Calculated properties

Al2 La1 Y1 [Fm-3m, no. 225], Pb<sub>Al</sub>, site fraction 1/16 by PBEsol → D(E) averaged from about 0.4 eV below to about 0.4 eV above E<sub>F</sub> 0.481 states/eV per atom
C5 Ti4 W4 [R3m, no. 160], Zr<sub>Ti</sub> (3-fold site), site fraction 1/8 by HSE06 → D(E) averaged from about 0.4 eV below to about 0.4 eV above E<sub>F</sub> 0.339 states/eV per atom
Ni5 P1 V1 [P4/mmm, no. 123] by r2SCAN → D(E) averaged from about 0.4 eV below to about 0.4 eV above E<sub>F</sub> 0.695 states/eV per atom, spin polarization around the Fermi energy 47.84 %, largest atomic spin magnetic moment 1.265 μB
S5 Se3 Sn2 V2 [Pm, no. 6], Ga<sub>Sn</sub> (next to 3 S and 3 Se), site fraction 1/4 by r2SCAN+D3(BJ) (remark: doubtful: the cells may differ in a second way, such as a distortion that only some of them made, so their differences needn't come from the stated change) → D(E) averaged from about 0.4 eV below to about 0.4 eV above E<sub>F</sub> 0.405 states/eV per atom, spin polarization around the Fermi energy 58.43 %, total magnetic moment per cell 3.322 μB, largest atomic spin magnetic moment 1.242 μB
Pt2 Si1 [P31m, no. 157], Cr<sub>Si</sub> (site 1 of 2), site fraction 1/9 by PBEsol → D(E) averaged from about 0.4 eV below to about 0.4 eV above E<sub>F</sub> 0.378 states/eV per atom, spin polarization around the Fermi energy 39.60 %, total magnetic moment per cell 2.239 μB, largest atomic spin magnetic moment 2.262 μB
C2 N2 Nb1 Zr3 [P-6m2, no. 187], Sb<sub>Nb</sub>, site fraction 1/4 by r2SCAN → D(E) averaged from about 0.4 eV below to about 0.4 eV above E<sub>F</sub> 0.317 states/eV per atom
Sr4MgZn3 [Pmm2] by HSE06 → D(E) averaged from about 0.4 eV below to about 0.4 eV above E<sub>F</sub> 0.761 states/eV per atom
Mo8 Nb1 [I4/mmm, no. 139] by BEEF-vdW → D(E) averaged from about 0.4 eV below to about 0.4 eV above E<sub>F</sub> 0.610 states/eV per atom